Simulation summary

Compound; Symmetry; System; Method; Density of states within about 0.4 eV of the Fermi level [states/eV per atom]
V₂ReMoS₈; Pmm2; neutral antisite Mo on the vanadium sublattice (Mo_V) (site 1 of 2), 24-atom supercell; vdW-DF-cx; 0.206
Ta₁₇CuN₁₈; R3m; -; MS1; 0.193